Calculated properties

SbAuF6 in R-3, rhombohedral; DFT-LDA (remark: doubtful: it relaxed to a cell whose proportions differ from the given one's by over 8%); average volume per atom: 13.3 Å³/atom
Pt3Cu5 in Cmmm, orthorhombic; DFT (PBEsol); ΔE_f: -0.12 eV per atom
ZnSnGePAs in P1, triclinic; r2SCAN meta-GGA; ρ: 5.484 g/cm³; mean nearest-neighbour distance: 2.453 Å; length of lattice vector a: 3.950 Å; b-axis lattice constant: 4.811 Å; c lattice constant: 6.256 Å; mean Zn-site bond distance (CN = 4): 2.531 Å
Ta5Cr2 in R-3m; HSE06 hybrid DFT (remark: doubtful: it includes the strain energy of another functional's geometry); ΔE_f: 0.29 eV per atom
Zr4Ti4CdAg3 in I4mm, on the lattice of Zr4Ti4CuAg3; r2SCAN meta-GGA; mean nearest-neighbour distance: 2.825 Å; mean Cd-site bond distance (CN = 14): 3.113 Å
FeGe2 in I4/mcm, tetragonal; DFT (PBEsol); net magnetization: 0.35 μB per atom
UCd2P2O10 in C2/m, monoclinic; HISS; calculated minimum direct energy gap: 4.764 eV; reciprocal of the direction-averaged inverse hole effective mass: 1.710 m0
La2Sc2HfZrPt4 in C222; rev-vdW-DF2; average volume per atom: 22.8 Å³/atom
Pb3Zn3S2Se4 in Cm, monoclinic, on the lattice of Cd3Zn3S2Se4; HSE06 hybrid DFT; calculated electronic band gap: 1.77 eV
ferroelectric orthorhombic ZrO2; HSE06 hybrid DFT (remark: doubtful); CBM effective mass: 2.13 m0
Cu2HgSiSeS2Te in Cm, monoclinic, +1% uniaxial strain along [001]; r2SCAN+D3(BJ)+SOC (remark: doubtful); reciprocal of the direction-averaged inverse hole effective mass: 0.816 m0
LaAsO4 in I4_1/amd, tetragonal, -2% biaxial strain in the (001) plane; HSE06 hybrid DFT (remark: doubtful: two programs disagree under PBEsol); energy difference ΔE with respect to the unstrained lattice: 7.549 meV atom⁻¹
In3Al2N2P3 in R3m, -3% biaxial strain in the (0001) plane, other dimensions held; GAM; energy difference ΔE with respect to the unstrained lattice: 24.21 meV atom⁻¹; mean in-plane stress σ_∥ (positive = tensile): -6.843 GPa
Ca2CdSb2 in Cmc2_1, orthorhombic; HSE06 hybrid DFT; calculated electronic band gap: 0.88 eV
Cu2ZnGeSTe3 in Aem2, orthorhombic; DFT (PBEsol); energy relative to the Cm ordering: 21.12 meV atom⁻¹
NbMoPt6 in P4/mmm, tetragonal; DFT (PBEsol); average volume per atom: 15.3 Å³/atom